Simulation summary

Crystal & Functional & Remark & log10 of the forward rate constant in s⁻¹ at 200 °C & log10 of the forward rate constant in s⁻¹ at 300 °C & log10 of the forward rate constant in s⁻¹ at 400 °C & lg(k$_{rev}$/s⁻¹) at 300 °C, site-normalised, unit coverages & log10 of the reaction probability per gas-surface collision at 300 °C \\
\hline
MoOCl$_3$* → MoCl$_3$* + O* on the Mo/N-terminated β-Mo$_2$N(001) surface & harmonic transition-state theory on optB88-vdW//rev-vdW-DF2 & the same calculation in rev-vdW-DF2 missed its lab check on barriers; it probably has a faster way to split & -4.0 & -0.8 & 1.4 & 6.2 & 0.0 \\